Calculated properties

When body-centered cubic Ag$_{3}$PO$_{4}$ is calculated with SevenNet-l3i5 (machine-learned potential), the formation energy from the elements is -1.07 eV atom⁻¹. Measurements on Ag3PO4 (P-43n) find a formation enthalpy of -1005 kJ/mol (298 K).
We ran WC on Fe2 Mn1 Ni1 in #156 (remark: doubtful) and found that its D(E) averaged from about 0.2 eV below to about 0.2 eV above E$_{F}$ is 1.271 states/eV per atom, its Fermi velocity averaged over the Fermi surface is 2.532 10⁵ m/s, its spin polarization P close to the Fermi level is -8.27 % and its maximum site-projected spin moment is 2.002 μB.